Computed values

orthorhombic TiSi2 (#63), Si-site Mn (MnSi), the lowest of the inequivalent sites, rich limits set by the pure elements or spontaneous vacancies, ignoring other compounds / RPBE on r²SCAN geometries (remark: not checked against measurements) / solution energy (Ti-rich, Mn from bulk Mn) -0.24 eV / solution energy (Si-rich, Mn from bulk Mn) 0.45 eV
surface reaction SiH4_ads → SiH3_ads + H_ads on Mo(321) with 10.8 × 10¹⁴ cm⁻² of preadsorbed F, 1.11 nm² cell / harmonic transition-state theory on RPBE//rev-vdW-DF2 (remark: the layer rearranges into a higher form than its reference, and a lower one may exist; an adsorbed state may be short-lived; it may split as it lands; the saddle has no imaginary mode on a rigid slab; the reactant is unbound in this method, so this means little) / log10 of the forward rate constant in s⁻¹ (200 °C) 12.0 / log10 of the forward rate constant in s⁻¹ (300 °C) 12.1 / log10 of the forward rate constant in s⁻¹ (400 °C) 12.2
layered perovskite Sr5Ti4O13 (Ruddlesden-Popper) with 2 La in place of Sr and 2 Al in place of Ti for every 2 formula units, lowest arrangement found, stress-free, space group P-1, the ideal Ruddlesden-Popper cell's axes a ≤ b, single domain at 0 K and fixed strain / DFT-LDA (remark: the same calculation in r2SCAN+rVV10 missed its lab check) / mean static permittivity 49.3 / static permittivity along a 59.9 / static permittivity along b 60.0 / static permittivity along c 28.0
CH3CH2I(ad) → CH2CH2I(ad) + H(ad) on Cp/Ir(111) (Cp precoverage 1.9 × 10¹⁴ cm⁻²), 1.61 nm² cell / harmonic transition-state theory on optB88-vdW//rev-vdW-DF2 (remark: the same calculation in rev-vdW-DF2 missed its lab check on clean surfaces' barriers; the layer has a lower arrangement that the search missed; further bonds break past the saddle) / log10 of the forward rate constant in s⁻¹ (200 °C) 10.3 / log10 of the forward rate constant in s⁻¹ (300 °C) 10.7 / log10 of the forward rate constant in s⁻¹ (400 °C) 11.1 / log10 of the backward rate constant in s⁻¹ (300 °C, per site at unit coverages) 10.0
gallium dangling bond back-bonded to three nitrogen atoms near the interface of HfO2 with the (0001) surface of GaN, 0.7 Å into the GaN from interface 1, the Ga face, (0001), of GaN against HfO2, total charge 0, reaction: Ga-H → bare Ga + H on a nearby anion / DFT (r2SCAN) (remark: one path at one site in one model; the products have a lower arrangement; only H's modes are counted; not checked against measurements) / zero-point correction to the forward barrier (with hydrogen) -0.064 eV / zero-point correction to the forward barrier (with deuterium) -0.046 eV / zero-point correction to the reverse barrier (with hydrogen) -0.136 eV / zero-point correction to the reverse barrier (with deuterium) -0.096 eV / zero-point correction to the reaction energy (with hydrogen) 0.072 eV / zero-point correction to the reaction energy (with deuterium) 0.051 eV
the reaction AlHI2* → AlHI* + I* on Al/Cu-terminated η2-CuAl(001) (axes b < c < a) / r²SCAN+rVV10//rev-vdW-DF2 (remark: the same calculation in rev-vdW-DF2 missed its lab check) / activation barrier from the adsorbed reactant 0.23 eV / energy of the transition state relative to the gas-phase reactant -2.22 eV
amorphous SiO2 with one OH group to six Si (modelled as Si36O75H6), reaction Si-O + H2S → Si-SH + H-O of one molecule with one Si-O bond, at one 1.61 Å bond picked for a low transition state, with the attacked Si bonded to 4 O, and the leaving O to 2 Si at an angle of 140° to the bond / rev-vdW-DF2 on r²SCAN+rVV10 geometries (remark: barely checked against measurements; the glass is a bond-switching model; probably about 0.2 eV too low, to judge by coupled cluster on molecules; the highest of 2 saddles) / transition-state energy (relative to the free gas and the empty glass) 0.94 eV / activation barrier (from the molecule's lowest state beside the bond) 1.46 eV
amorphous indium zinc oxide with an atomic In:Zn ratio of 1:3, Zn atom (bonded to 4 O; 2.64 Å from the defect) at interstitial H (charge -1; as a hydroxyl; nearest metals Zn at 2.5 Å, Zn at 2.6 Å, Zn at 2.7 Å, Zn at 2.7 Å and Zn at 2.8 Å) / HSE06 on r²SCAN geometries (remark: such values missed their lab check; a learned potential made the glass; it may ionize in a larger cell; metals trap two of the electrons, and in HSE06 such forms are almost never as stable as charge +1; includes a lasting rearrangement of the glass) / quadrupole coupling C_Q of ⁶⁷Zn 15.0 MHz
reaction Ni(Me-amd)2(g) + Si2H6(g) → NiSi2(s) + 2 HMe-amd(g) + 2 H2(g), HMe-amd: N,N'-dimethylacetamidine, Me-amd: N,N'-dimethylacetamidinate / optB88-vdW//rev-vdW-DF2 (remark: this method missed its lab check, putting depositions too far uphill) / electronic reaction energy -2.48 eV / reaction free energy with each gas at 1 bar (200 °C) -3.39 eV / reaction free energy with each gas at 1 bar (300 °C) -3.61 eV / reaction free energy with each gas at 1 bar (400 °C) -3.82 eV
Si(110)/SiO2/HfO2 stack, interstitial H (charge +1; 0.2 Å into the amorphous SiO2 from the SiO2/HfO2 interface nearest the channel's lower face; nearest its centre are H at 0.0 Å, O at 1.0 Å and O at 1.8 Å) in a stack / PBEsol on HSE06 geometries (remark: atoms' shifts narrowly missed their lab check; one small model of the interface) / initial-state Si 2p binding-energy shift caused by the defect (one atom 3.4 Å from the defect's centre) 0.12 eV / initial-state O 1s binding-energy shift caused by the defect (one atom 3.4 Å from the defect's centre) -0.02 eV / initial-state O 1s binding-energy shift caused by the defect (one atom 3.5 Å from the defect's centre) 0.38 eV / initial-state O 1s binding-energy shift caused by the defect (one atom 3.6 Å from the defect's centre) 0.05 eV
amorphous indium gallium oxide with an atomic In:Ga ratio of 3:1, O atom (bonded to 4 In; 2.68 Å from the defect) at interstitial H (charge -1; as H on metal; nearest metals In at 1.8 Å, In at 2.1 Å, In at 2.3 Å, In at 2.8 Å and In at 3.5 Å) / HSE06 on r²SCAN geometries (remark: such values missed their lab check; a learned potential made the glass; usually not the lowest form at this charge) / quadrupole coupling C_Q of ¹⁷O 0.64 MHz
F-doped Σ27 (115)[1-10] symmetric tilt grain boundary in fcc Cu, substituting for Cu, 1.0 solute atoms per nm² / PBEsol + Landauer transport (remark: the same calculation in r2SCAN missed its lab check on pure metals' clean boundaries; may depend on the cell's size; may not be converged; the boundary changed form in its last relaxation) / specific resistance added to the clean boundary's 0.084 fΩ m² / specific resistance 0.206 fΩ m² / mean electron reflection probability 18.9 % / Landauer conductance per area 0.9186 ×10¹⁵ S/m²
(101) surface of α-cristobalite SiO2 with 4.9 Q³ silanols/nm², band of the symmetric Si-N stretch of N bonded to two C and Si (mixed with the Si-C stretch of CH3 bonded to Si; symmetric N-C stretch of CH3 bonded to N; one mode per cell) at the reacting site after the step O-H* + SiMe2(NMe2)2 → O-SiMe(NMe2)2* + CH4, 1.6 nm² cell / DFT (PBEsol) (remark: the product may have lower forms) / mean length of the stretching bonds 1.754 Å
AlN, Al-site C (CAl), net spin 1 μB at charge 0 and 0 μB at charge -1 / DD-r²SCAN (remark: from an extrapolated curve; such barriers missed their lab check, and real ones can be far lower) / classical capture barrier from the configuration-coordinate curves (hole capture at charge -1) 1.68 eV
TaI5 adsorbed on Si-terminated TaSi2(10-12) precovered with 13.8 H per nm², 1.53 nm² cell / RPBE//rev-vdW-DF2 (remark: the same calculation in rev-vdW-DF2 missed its lab check on clean surfaces) / adsorption energy (negative if bound) 0.37 eV
WC (P-6m2), WC-type structure, in shear on (10-11) along [-12-10], other stresses relaxed / DFT (r2SCAN) / volume change (at 1.4% shear strain) 0.0 % / volume change (at 3.5% shear strain) 0.1 % / volume change (at 7% shear strain) 0.2 % / volume change (at 10.5% shear strain) 0.6 % / volume change (at 14% shear strain) 1.0 % / volume change (at 17.5% shear strain) 1.7 %
monoclinic (P21/c) ZrO2 with Y on 6.25% of the cation sites and H on 3.12% of the anion sites, stress-free, one quasi-random Zr30Y2O62H2 cell / DFT (r2SCAN) / mean static permittivity (at fixed strain) 19.5 / lowest principal static permittivity (at fixed strain) 16.3 / middle principal static permittivity (at fixed strain) 20.4 / highest principal static permittivity (at fixed strain) 21.7
tetragonal HfSiO4 (#141), Si-Si pair (SiHf–SiHf), charge -1, spin 1/2, about C1 symmetry, nucleus: O with 2 Si at 1.60 to 1.63 Å, 2.75 Å from the atom with the most spin / PBEsol on HSE06 geometries (remark: this charge is never the stable one) / isotropic ¹⁷O hyperfine coupling a -67.5 MHz / axial ¹⁷O hyperfine coupling b (A∥ = a + 2b) -6.68 MHz / quadrupole coupling eQVzz/h of ¹⁷O -5.09 MHz / net spin on the atom (in its Voronoi cell) 0.062 electrons
2H-WSe2, Se-site P (PSe), net spin 1 μB at charge 0 and 0 μB at charge -1 / hybrid DFT (HSE06) (remark: such barriers missed their lab check, and real ones can be far lower) / Marcus capture barrier (hole capture at charge -1) 0.07 eV
the gas-phase oxidative addition IrH(PF3)3 + NH3 → IrH2(NH2)(PF3)3 / ωB97M-V//ωB97X-D3(BJ) (remark: this method missed its lab check on activation energies; the saddle lies below the product; strong spin-orbit coupling is left out) / activation enthalpy at 298 K (from separated reactants, singlet path) 83.2 kJ/mol
aqueous cleavage of the Si-O bond of Si(NH2)(OH)2-OSiH3 (a cluster model of silicon oxynitride) by HO2⁻ (keeping its O-O bond), 3 further explicit waters, etchant at 1 mol/L, associative path / PBE0-D3(BJ)/SMD//B3LYP-D4 (remark: this method missed its lab check; the change with temperature is unreliable) / log10 of the Eyring rate per bond in s⁻¹ (80 °C, 1 mol/L of etchant) 5.0
hydrogen interstitial close to the amorphous ZrO2/amorphous Al2O3 interface, 4.7 Å into the amorphous Al2O3 from interface 2, bonded to 1 O at charge +1, bonded to 2 Al at charge -1 / hybrid DFT (HSE06) (remark: one site in one model; a metastable level; this method missed its lab check) / transition level above valence band of amorphous ZrO2 (0/-1) 2.22 eV / transition level below conduction band of amorphous ZrO2 (0/-1) 2.84 eV / transition level above valence band of amorphous Al2O3 (0/-1) 1.98 eV / transition level below conduction band of amorphous Al2O3 (0/-1) 3.45 eV
amorphous gallium zinc oxide with an atomic Ga:Zn ratio of 2:1, O atom (bonded to 2 Ga and 1 Zn; 3.38 Å from the defect) at interstitial H (charge -1; as a hydroxyl; nearest metals Ga at 2.5 Å, Ga at 2.5 Å, Ga at 2.6 Å, Ga at 3.0 Å and Ga at 3.1 Å) / HSE06 on r²SCAN geometries (remark: such values missed their lab check; a learned potential made the glass; metals trap two of the electrons; includes a lasting rearrangement of the glass) / quadrupole coupling C_Q of ¹⁷O 5.04 MHz
Ru(0001) with 4.0 I per nm² on its terrace, etch step *RuI + *I → RuI2(g) (the Ru is an adatom, and takes I from the terrace), 1.01 nm² cell / transition-state theory on r²SCAN+rVV10 (remark: not checked against measurements; the products lie above the transition state) / log10 of the rate constant of crossing the barrier in s⁻¹ (25 °C) 7.9 / log10 of the rate constant of crossing the barrier in s⁻¹ (250 °C) 9.9 / log10 of the rate constant of crossing the barrier in s⁻¹ (600 °C) 10.9